Calculated properties

| compound | system | functional | remark | thermochemical threshold Eth(0 K) [eV] |
|---|---|---|---|---|
| the gas-phase dissociative ionization e⁻ + Co(CO)(NO)(CNMe) → Co(CO)(NO) + CNMe⁺ + 2 e⁻ | CNMe: methyl isocyanide | B2GP-PLYP-D3(BJ)//ωB97X-D3(BJ) | not checked against measurements | 12.96 |
| gas-phase dissociative ionization e⁻ + ZnH(NEt2) → Zn(NEt2) + H⁺ + 2 e⁻ | - | B2GP-PLYP-D3(BJ)//ωB97X-D3(BJ) | not checked against measurements | 17.01 |
| appearance of Br⁺ from gaseous NbOBr3 under electron impact (co-products: NbOBr2 + 2 e⁻) | - | r2SCAN-D4//ωB97X-D3(BJ) | not checked against measurements | 15.77 |
| gas-phase dissociative ionization e⁻ + SiMe2(NH2)2 → SiMe2(NH2)⁺ + NH2 + 2 e⁻ | - | PBE0-D3(BJ)//ωB97X-D3(BJ) | not checked against measurements | 10.21 |
| gas-phase ion-pair formation e⁻ + Ru(allyl)Cl(CO)3 → Ru(allyl)Cl(CO)2⁻ + CO⁺ + e⁻ | - | r2SCAN-D4//ωB97X-D3(BJ) | not checked against measurements | 13.38 |
| Cl-loss channel forming SO2Cl⁻ in DEA to gaseous SO2Cl2 | - | CCSD(T)//ωB97X-D3(BJ) | not checked against measurements | -1.63 |
| gas-phase dissociative electron attachment e⁻ + MgH(NHMe) → MgH⁻ + NHMe | - | r2SCAN-D4//ωB97X-D3(BJ) | not checked against measurements | 2.20 |
| gas-phase ion-pair formation e⁻ + Cu(acac)(C2H4) → Cu(C2H4)⁺ + acac⁻ + e⁻ | acac: acetylacetonato | ωB97M-V//ωB97X-D3(BJ) | not checked against measurements | 7.78 |
| O-loss channel forming CrCl3⁻ in DEA to gaseous CrOCl3 | - | ωB97M-V//ωB97X-D3(BJ) | not checked against measurements; unsure, as CCSD(T) disagrees | -0.31 |
| the gas-phase dissociative electron attachment e⁻ + SnMeCl → SnMe⁻ + Cl | - | PBE0-D3(BJ)//ωB97X-D3(BJ) | not checked against measurements | 3.04 |
| gas-phase dissociative electron attachment e⁻ + Mg(NEtMe)(OH) → Mg(OH)⁻ + NEtMe | - | ωB97M-V//ωB97X-D3(BJ) | not checked against measurements | 1.77 |
| gas-phase dissociative electron attachment e⁻ + ZrMe(OMe) → Zr(OMe)⁻ + CH3 | - | ωB97M-V//ωB97X-D3(BJ) | not checked against measurements; a ground state's spin is unsure | 2.41 |
| gas-phase dissociative ionization e⁻ + SiF3(SMe) → SiF3⁺ + SMe + 2 e⁻ | - | r2SCAN-D4//ωB97X-D3(BJ) | not checked against measurements | 13.06 |
| appearance of H⁺ from gaseous BH2(OH2) under electron impact (co-products: BH(OH2) + 2 e⁻) | - | B2GP-PLYP-D3(BJ)//ωB97X-D3(BJ) | not checked against measurements; a structure keeps a stray imaginary mode; the neutral has a lower form | 17.38 |
| Cl-loss channel forming C2H5⁻ in DEA to gaseous C2H5Cl | parent molecule: chloroethane | CCSD(T)//ωB97X-D3(BJ) | not checked against measurements | 3.77 |
| the gas-phase dissociative electron attachment e⁻ + SO → S + O⁻ | - | r2SCAN-D4//ωB97X-D3(BJ) | not checked against measurements | 4.16 |